First-principles data

* Hf1 S1 Te1 (space group R-3m, #166), at p = 8 GPa: SCAN+rVV10 near-Fermi-level density of states (DOS, window half-width ≈ 0.2 eV) 0.248 states/eV per atom
* C1 In2 Sn1 (space group P63/mmc, #194): r²SCAN+SOC near-Fermi-level density of states (DOS, window half-width ≈ 0.2 eV) 0.224 states/eV per atom
* Au1 Bi4 Cu1 In2 (space group P3m1, #156), under biaxial strain of -0.5% in the (0001) plane: PBEsol near-Fermi-level density of states (DOS, window half-width ≈ 0.2 eV) 0.479 states/eV per atom, strain energy per atom 0.296 meV atom⁻¹, average in-plane stress (tensile positive) -0.310 GPa
* Pd1 Si1 Ti1 (space group P63mc, #186): HSEsol near-Fermi-level density of states (DOS, window half-width ≈ 0.2 eV) 0.271 states/eV per atom, Hill-averaged shear modulus G_H 78.94 GPa, polycrystalline Young's modulus (Hill) 205.8 GPa, relative total energy (Pnma phase taken as zero) 130.8 meV atom⁻¹, VRH Poisson's ratio 0.304, v_L (polycrystal) 6.388 km/s
* Hf1 Sc1 Sn1 (space group P4/nmm, #129): vdW-DF-C09 near-Fermi-level density of states (DOS, window half-width ≈ 0.2 eV) 0.655 states/eV per atom
* As2 Au1 Pt1 (space group P-3m1, #164): LDA near-Fermi-level density of states (DOS, window half-width ≈ 0.2 eV) 0.450 states/eV per atom, average Fermi velocity 6.084 10⁵ m/s
* Ba2 Ga4 Hg3 Pd1 (space group P-4m2, #115): WC near-Fermi-level density of states (DOS, window half-width ≈ 0.2 eV) 0.498 states/eV per atom
* In1 Pt6 Ti1 (space group P4/mmm, #123): LDA near-Fermi-level density of states (DOS, window half-width ≈ 0.2 eV) 0.548 states/eV per atom
* O3 Sr1 Ta1 (space group I4/mcm, #140), [110] axis strained uniaxially by +1%: r2SCAN near-Fermi-level density of states (DOS, window half-width ≈ 0.2 eV) 0.242 states/eV per atom, strain energy per atom 1.177 meV atom⁻¹, longitudinal stress in uniaxial tension (+) or compression (−) 3.098 GPa
* Ba2 Cu1 Pt1 Sb2 (space group P-6m2, #187), under biaxial strain of -3% in the (0001) plane: LDA near-Fermi-level density of states (DOS, window half-width ≈ 0.2 eV) 0.351 states/eV per atom
* Al1 In2 Se4 (space group I-4, #82), under biaxial strain of +1.5% in the (001) plane: PBEsol near-Fermi-level density of states (DOS, window half-width ≈ 0.2 eV) 0.326 states/eV per atom, strain energy per atom 0.640 meV atom⁻¹, average in-plane stress (tensile positive) 0.213 GPa
* CsCl-type FeSi, [001] axis strained uniaxially by -1.5%: MS2 near-Fermi-level density of states (DOS, window half-width ≈ 0.2 eV) 0.086 states/eV per atom, strain energy per atom 3.344 meV atom⁻¹, longitudinal stress in uniaxial tension (+) or compression (−) -7.243 GPa
* Mn1 Mo1 V1 W1 (space group P42/mmc, #131), [001] axis strained uniaxially by +0.5%: r2SCAN near-Fermi-level density of states (DOS, window half-width ≈ 0.2 eV) 0.371 states/eV per atom, strain energy per atom 0.408 meV atom⁻¹, longitudinal stress in uniaxial tension (+) or compression (−) 2.130 GPa
* Gd1 Ge2 Mn1 Ru1 (space group I-4m2, #119): r2SCAN near-Fermi-level density of states (DOS, window half-width ≈ 0.2 eV) 0.280 states/eV per atom, spin polarization near the Fermi level -36.24 %, maximum local spin moment 6.887 μB
* Co2 Cu2 Ni3 (space group Cm, #8): PBEsol near-Fermi-level density of states (DOS, window half-width ≈ 0.2 eV) 1.157 states/eV per atom, spin polarization near the Fermi level -70.57 %, maximum local spin moment 1.672 μB
* Ga2 Sc1 (space group Cmcm, #63): HSE06 near-Fermi-level density of states (DOS, window half-width ≈ 0.2 eV) 0.425 states/eV per atom
* Ba1 Cu2 Pt3 (space group P6/mmm, #191): HSE06 near-Fermi-level density of states (DOS, window half-width ≈ 0.2 eV) 0.215 states/eV per atom, Hill-averaged shear modulus G_H 61.57 GPa, polycrystalline Young's modulus (Hill) 159.4 GPa, elastic stiffness constant C11 216.3 GPa, elastic stiffness constant C12 91.14 GPa, elastic stiffness constant C13 79.26 GPa
* BaTaO3 (space group Pm-3m), on the lattice of BaPuO3: PBEsol+U near-Fermi-level density of states (DOS, window half-width ≈ 0.2 eV) 0.325 states/eV per atom
* Hf2PtSi2 (space group C2/m): HSE06 near-Fermi-level density of states (DOS, window half-width ≈ 0.2 eV) 0.317 states/eV per atom
* RuCo4NiGa2 (space group R-3m), on the lattice of RuCo4NiAl2: r2SCAN near-Fermi-level density of states (DOS, window half-width ≈ 0.2 eV) 0.262 states/eV per atom, spin polarization near the Fermi level 44.04 %, maximum local spin moment 1.607 μB
* CrB-type VB, [100] axis strained uniaxially by -1.5%: SCAN+rVV10 near-Fermi-level density of states (DOS, window half-width ≈ 0.2 eV) 0.282 states/eV per atom, average Fermi velocity 4.286 10⁵ m/s, strain energy per atom 3.491 meV atom⁻¹, longitudinal stress in uniaxial tension (+) or compression (−) -7.727 GPa
* Ni2Cu7 (space group P-31m): HSE06 near-Fermi-level density of states (DOS, window half-width ≈ 0.2 eV) 0.331 states/eV per atom
* SnGe2S4Te2 (space group Cm): LDA near-Fermi-level density of states (DOS, window half-width ≈ 0.2 eV) 0.226 states/eV per atom
* Zr5Al2Si3 (space group R-3m): r2SCAN near-Fermi-level density of states (DOS, window half-width ≈ 0.2 eV) 0.485 states/eV per atom